Computed values

Task: estimate the MACE-MPA-0 (machine-learned potential) result for monoclinic SnSe2O6 [P21/c].
Answer: formation energy -1.22 eV/atom

Q: What does PBE+D3(BJ) give for monoclinic Bi2Sb2PO4Cl [Cm] (remark: doubtful: it includes the strain energy of another functional's geometry)?
A: The formation energy is -0.97 eV/atom.